Calculated properties

1. aqueous conversion of [HfCl3(H2O)4]⁺ (pentagonal bipyramidal, singlet) to [HfCl3(H2O)5]⁺ (dodecahedral, singlet), balanced by liquid water: ωB97M-V/SMD//B3LYP-D4 with no outer waters (remark: not checked against measurements) standard Gibbs energy difference (products − reactants) at 25 °C 14.0 kJ mol⁻¹
2. aqueous conversion of [Bi(CH3N5)2(OH)2(H2O)]⁺ (roughly square pyramidal, singlet, ligand bound by 2 ring N, protonated at ring N ×2) to [Bi(CH3N5)2(OH)2]⁺ (seesaw, singlet, ligand bound by 2 ring N, protonated at ring N ×2), balanced by liquid water; ligand, in any protonation state: 5-aminotetrazolate: LC-ωPBE-D3(BJ)/SMD//B3LYP-D4 with no outer waters (remark: not checked against measurements) standard Gibbs energy difference (products − reactants) at 25 °C -10.7 kJ mol⁻¹
3. aqueous conversion of [TeO(HO2)(OH)2]⁻ (seesaw, singlet, ligand bound by 1 O, protonated at O) to [TeO2(HO2)]⁻ (trigonal pyramidal, singlet, ligand bound by 1 O, protonated at O), balanced by liquid water; ligand, in any protonation state: peroxide: r2SCAN-D4/SMD//B3LYP-D4 with no outer waters (remark: not checked against measurements) standard Gibbs energy difference (products − reactants) at 25 °C 11.2 kJ mol⁻¹
4. aqueous conversion of [Co(C6H8N3O2)(H2O)3]⁺ (octahedral, quartet, ligand bound by 1 amine N, 1 carboxyl O and 1 ring N, protonated at ring N) to [Co(C6H8N3O2)(H2O)4]⁺ (octahedral, quartet, ligand bound by 1 amine N and 1 ring N, protonated at ring N), balanced by liquid water; ligand, in any protonation state: L-histidinate: ωB97M-V/SMD//B3LYP-D4 with no outer waters (remark: not checked against measurements) standard Gibbs energy difference (products − reactants) at 25 °C 22.2 kJ mol⁻¹